DFT results

formula	space group	case	functional	remark	result
reaction Ni(Cp)* + H* → Ni* + CpH* on Ni/Si-terminated NiSi(111)	-	-	harmonic transition-state theory on r2SCAN+rVV10//rev-vdW-DF2	the same calculation in rev-vdW-DF2 missed its lab check on barriers; the saddle is only one stage's, and another may be higher; DFT didn't follow the whole path	lg(kf/s⁻¹) at 200 °C, site-normalised, unit coverages -4.1; lg(kf/s⁻¹) at 300 °C, site-normalised, unit coverages -1.0; lg(kf/s⁻¹) at 400 °C, site-normalised, unit coverages 1.2; log10 of the site-normalized backward rate constant in s⁻¹ at unit coverages, 300 °C 2.3
a-InGaZnO4 (6.9 OH/nm²)	-	reaction O-H* + Ru(tmm)(CO)3 → O-Ru(CO)3(tmm·H)* (Ru(tmm)(CO)3 = tricarbonyl(trimethylenemethane)ruthenium) at a full inhibitor layer of butanethiol (bound by BuSH + OH* → C4H9S* + H2O; 5.2 per nm²), cell footprint 1.16 nm²	rev-vdW-DF2//r2SCAN+rVV10	not checked against measurements; from a constrained structure, not a true saddle; one patch of a glass that a learned potential made; the slab has a lower form	TS energy relative to separated reactants 4.64 eV; activation energy Ea referenced to the adsorbed state 5.12 eV; ΔETS = ETS(with inhibitor) − ETS(without inhibitor), best site on each surface 4.25 eV
unsupported 8-cation-layer (110) slab cleaved from ferroelectric o-ZrO2 (Pca21)	-	polarization along c, NH substituted for O on both surfaces, 3 per surface per 37 Å² cell	r2SCAN+rVV10	not checked against measurements	mean bond length of N bound to 4 cations (inside the film) 2.16 Å; mean Bader charge of N bound to 4 cations (inside the film) -1.64 e
amorphous hydrogenated silicon with 10 at.% hydrogen content (simulated as H12Si108)	-	reaction Si-H + HF → Si-F + H2 of one molecule with one Si-H bond, one typical site, bond length 1.5 Å, first shell of attacked Si: H 1.50 Å, Si 2.35 Å, Si 2.36 Å, Si 2.36 Å, first shell of leaving H: 1 Si	rev-vdW-DF2 on r2SCAN+rVV10 geometries	barely checked against measurements; a learned potential made the glass; probably about 0.2 eV too low, to judge by coupled cluster on molecules	activation barrier ΔE‡ referenced to the molecule's most stable precursor state at the bond 1.46 eV
AlMe3 adsorbed on Ge(100)-(2×1), with one H on each dimer atom	-	coverage 0.78 per nm², intact	RPBE-D3//r2SCAN+rVV10	not checked against measurements	adsorption energy with respect to half a free trimethylaluminium dimer -0.09 eV
Si-doped t-ZrO2 (P42/nmc, 6.25% Si on cation sites)	-	film constrained in plane to the (111) net of the polar phase, biaxially strained by -3%, own lowest-energy orientation, alloy modeled by one Zr30Si2O64 SQS	DFT (LDA)	the same calculation in r2SCAN+rVV10 missed its lab check; the tetragonal cell is distorted, and is tetragonal only on average	mean static relative permittivity at constant strain 32.7; static permittivity normal to the film at fixed strain, with its fourfold axis at about 55° to the film's normal 38.5; smallest principal value of εr^S (static) 20.3; intermediate principal clamped static permittivity ε^S 30.9; greatest principal value of the static relative permittivity tensor at zero strain change 46.8
perovskite BaTiO3 with 3 Hf for Ti in 8 formula units	-	one quasi-random cell, stress-free, space group Cm	r2SCAN+rVV10	not checked against measurements	calculated band gap Eg 3.01 eV
8-formula-unit anatase TiO2 supercell with 5 Ge substituted for Ti	-	quasi-random site occupation (one cell), zero-stress geometry	DFT-PBEsol	the same calculation in r2SCAN+rVV10 missed its lab check; these methods wrongly put other TiO2 phases below rutile	E − E_rutile 87.2 meV per formula unit
gas-phase dissociation TaCl4(NHMe) → TaCl3(NHMe) + Cl	-	-	ωB97M-V//ωB97X-D3(BJ)	not checked against measurements	BDE at 0 K 3.78 eV
MoBr3/Mo(111) adsorption system	-	-	optB88-vdW//rev-vdW-DF2	the same calculation in rev-vdW-DF2 missed its lab check on binding energies; some starts fell apart, so it may be short-lived	harmonic-oscillator adsorption free energy at 10 Pa, 200 °C -5.87 eV; harmonic-oscillator adsorption free energy at 10 Pa, 300 °C -5.58 eV; harmonic-oscillator adsorption free energy at 10 Pa, 400 °C -5.29 eV
one Ru atom on free-standing monolayer 1H-MoS2 with O in place of both S atoms of one column	-	-	rev-vdW-DF2 on r2SCAN+rVV10 geometries	not checked against measurements; assumes that the spin changes freely	cross-layer diffusion barrier starting at the landing site 2.40 eV
Ir(110)-(1×2), with missing rows	-	-	RPBE	-	E_vac − EF 5.05 eV
a-InGaZnO (In:Ga:Zn = 1:1:4)	-	O atom (bonded to 4 Zn at 1.91 to 2.03 Å), no defects, quench #3	r2SCAN with semicore states	such values missed their lab check; a learned potential made the glass	C_Q(¹⁷O) 1.97 MHz
Cu on Ti's site in amorphous Ti42C17N41	-	mean over sites	PBEsol on r2SCAN geometries	not checked against measurements; a learned potential made the glass	formation energy of the substitutional atom, bulk Cu and Ti references 3.93 eV
gas-phase reaction e + SeS2 → SeS + S⁺ + 2e	-	-	CCSD(T)//ωB97X-D3(BJ)	not checked against measurements	0 K thermochemical limit for the reaction 12.57 eV
C-type Y2O3	-	yttrium vacancy, charge 0, spin 1/2, on the Y site with 6 O at a mean 2.28 Å, about C2 symmetry, nucleus: O with 1 O at 1.32 Å and 2 Y at 2.57 to 2.61 Å, with the most spin, mean of 2 alike	DD-PBE0 on HSE06 geometries	-	isotropic ¹⁷O HFCC -48.1 MHz; anisotropic part b of the ¹⁷O hyperfine interaction (A∥ = a_iso + 2b) -84.6 MHz; spin density integrated over the atom's Voronoi cell 0.482 electrons
α-quartz SiO2	P3221	interstitial C, charge +1, spin 1/2, about C1 symmetry	r2SCAN on HSE06 geometries	a lower, rearranged state exists	net spin magnetization summed over all C sites 0.21 electrons; net spin magnetization summed over all O sites 0.59 electrons; net spin magnetization summed over all Si sites 0.20 electrons
reaction IrF2Cl2⁺(g) → IrFCl2⁺(g) + F(g)	-	-	ωB97M-V//ωB97X-D3(BJ)	not checked against measurements; a ground state's spin is unsure	D(0 K) 2.48 eV
NaCl-type AlN with 25% Zn and 12.5% Ta substitution on the cation sublattice	-	zero pressure, one Al30Zn12Ta6N48 SQS	r2SCAN+rVV10	-	average AIM (Bader) charge of Al 2.53 e; average AIM (Bader) charge of Ta 2.64 e; average AIM (Bader) charge of Zn 1.19 e; average AIM (Bader) charge of N -2.21 e
ordered In0.75Al0.25As	P-43m	substitutional silicon on the arsenic site, ordered alloy, at the chemical-potential limit that minimizes the defect formation energy, μ_Si = 0 eV and μ_As = -0.72 eV referenced to the elements	r2SCAN+rVV10 with HSE06 band edges	the defect may not keep this charge in a larger cell; not checked against measurements	formation energy (charge +1, Fermi level at VBM) 2.08 eV
surface-bound OH on the mixed Al/Ni-terminated (110) plane of NiAl	-	0.94 nm² of surface per periodic cell	rev-vdW-DF2	lies above a mixture of thinner and denser layers in rev-vdW-DF2	work function at a coverage of 4.3 per nm² 3.55 eV; average Bader charge per adsorbate at a coverage of 4.3 nm⁻² -0.90 e; work function at a coverage of 6.4 per nm² 3.66 eV; average Bader charge per adsorbate at a coverage of 6.4 nm⁻² -0.85 e; work function at a coverage of 8.5 per nm² 4.20 eV; average Bader charge per adsorbate at a coverage of 8.5 nm⁻² -0.83 e
gaseous Mo(PhEt)(CO)2	-	name: dicarbonyl(ethylbenzene)molybdenum	ωB97M-V//ωB97X-D3(BJ)	-	Mo(4d) character of the attached electron's orbital at the anion's equilibrium geometry 38 %; C(2p) character of the attached electron's orbital at the anion's equilibrium geometry 35 %; Mo(5s) character of the attached electron's orbital at the anion's equilibrium geometry 13 %; O(2p) character of the attached electron's orbital at the anion's equilibrium geometry 9 %; added-electron orbital character not attributable to occupied free-atom shells (geometry-optimized anion) 4 %; RMS radius of the excess-electron orbital in the relaxed anion 2.1 Å
non-crystalline Ga-Zn oxide of metal composition Ga:Zn = 1:2	-	O atom (bonded to 1 Ga and 2 Zn; 3.53 Å from the defect) at an O vacancy (charge 0; the missing O was bonded to 2 Ga and 2 Zn; nearest metals Ga at 1.6 Å, Ga at 1.7 Å, Zn at 2.6 Å, Zn at 2.8 Å and Zn at 3.3 Å)	DFT-r2SCAN	such values missed their lab check; a learned potential made the glass; includes a lasting rearrangement of the glass	C_Q(¹⁷O) 3.93 MHz; asymmetry ηQ of the quadrupole coupling tensor 0.05
adsorbate-free (111) surface of CoSi2 with Si/Co/Si as its top three atomic layers	-	intact adsorbed MeOH, adsorption density 0.91 nm⁻²	r2SCAN on r2SCAN+rVV10 geometries	-	work function with the adsorbate present 4.23 eV
acetone adsorbed on bare cubic TaN(100), distorted	-	not dissociated, surface concentration 0.65E14 cm-2	vdW-DF2	the same calculation in r2SCAN+rVV10 missed its lab check; the thin slab distorts; the surface is metastable, as it has a lower form	adsorption energy (negative if bound) -1.72 eV
pair of neutral O and Se atoms in vacuum	-	lowest electronic state found, positive when Se carries the partial positive charge	scalar-relativistic r2SCAN	-	dipole moment function μ(R) at R = 0.45 Å -1.06 D; dipole moment function μ(R) at R = 0.5 Å -5.32 D; dipole moment function μ(R) at R = 0.6 Å -4.70 D; dipole moment function μ(R) at R = 0.7 Å -2.61 D; dipole moment function μ(R) at R = 0.8 Å -2.00 D; dipole moment function μ(R) at R = 0.9 Å -1.40 D
CHCHCHC* → CCHCHC* + H* on the Si-terminated C54-TiSi2(111) surface	-	-	harmonic transition-state theory on RPBE//rev-vdW-DF2	the surface itself rearranges	log10 kf(200 °C) in s⁻¹ 3.3; log10 kf(300 °C) in s⁻¹ 5.1; log10 kf(400 °C) in s⁻¹ 6.4; log10 of the site-normalized backward rate constant in s⁻¹ at unit coverages, 300 °C 8.1
surface reaction IrCl(CO)2(a) → IrCl(CO)(a) + CO(a) over Si-terminated IrSi(011) (axes b < a < c)	-	-	harmonic transition-state theory on RPBE//rev-vdW-DF2	-	log10 kf(200 °C) in s⁻¹ 4.0; log10 kf(300 °C) in s⁻¹ 5.4; log10 kf(400 °C) in s⁻¹ 6.4; log10 of the site-normalized backward rate constant in s⁻¹ at unit coverages, 300 °C 9.2
Ru-for-W substitution in amorphous Ni55W45	-	averaged over sites	PBEsol on r2SCAN geometries	the same calculation in r2SCAN missed its lab check; a learned potential made the glass; only 1 site gave a value; sites were chosen for an easy hop of the host's atom	vacancy-hop activation energy relative to W self-diffusion (migration barrier difference minus binding energy) -0.14 eV
an isolated pair of neutral Zr and Tl atoms	-	lowest electronic state found, relative to the separate atoms	scalar-relativistic PBE0	not checked against measurements; lacks spin-orbit coupling, which matters here	two-body interaction energy at 1.1 Å separation 180.1 eV; two-body interaction energy at 1.2 Å separation 119.1 eV; two-body interaction energy at 1.3 Å separation 80.04 eV; two-body interaction energy at 1.4 Å separation 54.29 eV; two-body interaction energy at 1.5 Å separation 37.06 eV; two-body interaction energy at 1.6 Å separation 25.31 eV
Co(0001) (clean surface)	-	bis(ethylcyclopentadienyl)ruthenium adsorbed on a full inhibitor layer of acetic acid (bound by AcOH → C2H3O2* + ½ H2; 6.8 per nm²), in-plane cell area 1.47 nm², pressure of the gas 10 Pa	transition-state theory on r2SCAN+rVV10	not checked against measurements; with estimated vibrations	log10 of the equilibrium fractional coverage of the molecular (non-dissociated) precursor state at 250 °C, ignoring its reactions -10.4
(Ca, Si) co-doped layered hexagonal GaN with 16.7% Ca and 16.7% Si on the cation sites, layers held flat	-	zero pressure, one Ga32Ca8Si8N48 SQS	DFT (LDA)	the same calculation in HSE06 missed its lab check	calculated band gap Eg (counting any defect levels) 1.32 eV